Computed values

Within r2SCAN+rVV10, the Ge3As2P(20-1) surface [C2/m, #12] (top layer P, then 2 As) is found to have an outer atoms move out from slab middle (P) of 0.00 Å. Within r2SCAN+U, the NaFe(SO4)F·2H2O(001) surface [P21/m, #11] (top layer O, then O and 2 H) is found to have an outer atoms move out from slab middle (O) of -0.16 Å.